First-principles data

Q: What does LAK on r2SCAN geometries give for an O atom (bonded to 3 Ga and 1 Zn; 2.90 Å from the defect) at an O vacancy (charge +2; the missing O was bonded to 1 Ga and 3 Zn; nearest metals Zn at 1.9 Å, Zn at 2.4 Å, Ga at 2.8 Å, Zn at 3.0 Å and Zn at 3.1 Å) in amorphous In-Ga-Zn-O (In:Ga:Zn = 1:3:6) (remark: such values missed their lab check; a learned potential made the glass)?
A: The ¹⁷O quadrupole coupling C_Q (eQV_zz/h) is 1.78 MHz.

Q: What does DFT-r2SCAN give for an O atom (bonded to 2 In and 2 Zn; 3.31 Å from the defect) at interstitial H (charge +1; as a hydroxyl; nearest metals Zn at 2.3 Å, Zn at 2.4 Å, Zn at 2.8 Å, In at 2.9 Å and Zn at 2.9 Å) in amorphous In-Ga-Zn-O (In:Ga:Zn = 4:2:3) (remark: such values missed their lab check; a learned potential made the glass)?
A: The ¹⁷O quadrupole coupling C_Q (eQV_zz/h) is 2.31 MHz and the η_Q is 0.44.